According to r2SCAN+rVV10, K$_{3}$TaSeS$_{3}$ (R3m, no. 160) has a lowest optical phonon frequency at Γ of 61 cm^-1, a max. Gamma-point phonon frequency (incl. LO/TO splitting) of 440 cm^-1 and a mean infrared-active phonon frequency of 79 cm^-1.

According to HSE, In$_{4}$GaP$_{5}$ (I$\bar{4}$m2, no. 119) has an enthalpy of formation of -0.4 eV atom⁻¹.

According to r²SCAN, PuV$_{4}$O$_{12}$ (Pbcn, no. 60) has a density ρ of 3.66 g cm⁻³, a formation energy with respect to competing phases of 15 meV atom⁻¹ and a cohesive energy of 5.95 eV atom⁻¹.

According to r²SCAN, CdIn$_{4}$Sn (Cmmm, no. 65) has a spin polarization P of the electric current (P < 0 for minority spin) of 0.00 %, a minimum directional plasma frequency of 8.38 eV, a max. eigenvalue of the ω$_{p}$ tensor of 8.62 eV, a ρλ product of 9.4 10⁻¹⁶ Ω m², a best-axis resistivity scaling figure of merit ρ$_{0}$ × λ of 9.2 10⁻¹⁶ Ω m² and a ρλ figure of merit along the least favorable axis of 9.7 10⁻¹⁶ Ω m².